DFT results

[r²SCAN + spin-orbit coupling] Dion–Jacobson layered perovskite CsLaNb₂O₇, n-type conduction: max. power factor/τ (T = 300 K) = 9.0 ×10¹⁰ W/(m K² s), max. power factor/τ (T = 600 K) = 19 ×10¹⁰ W/(m K² s), max. power factor/τ (T = 900 K) = 28 ×10¹⁰ W/(m K² s)
[r²SCAN + spin-orbit coupling] Cd3 S1 Te2 in P3m1, No. 156, free holes (remark: The undoped crystal's own electrons and holes change the coefficient by 10 μV/K or more up to 10¹⁸ per cm³ at 600 K and up to 10¹⁹ at 900 K, and the second set's often at heavier doping and lower temperature too. Those values, of which some even have their sign reversed, hang on the gap, and on giving electrons and holes the same relaxation time. r2SCAN usually makes a gap too narrow. HSE06 gives these bands a gap of 0.70 eV): max. power factor/τ (T = 300 K) = 3.7 ×10¹⁰ W/(m K² s), max. power factor/τ (T = 600 K) = 11 ×10¹⁰ W/(m K² s), max. power factor/τ (T = 900 K) = 20 ×10¹⁰ W/(m K² s)